Computed values

Task: estimate the r2SCAN meta-GGA result for a 180° ferroelectric domain wall lying in the (31-40) plane of wurtzite ZnS (IDB*, kink density 1 per 3.5 cells, wall displacement via kink migration) (remark: not checked against measurements).
Answer: domain wall energy 173.2 mJ/m², energy barrier for domain-wall motion by one step, per unit area 63.5 mJ/m² and polarisation difference between the two domains separated by the wall 127.2 μC/cm2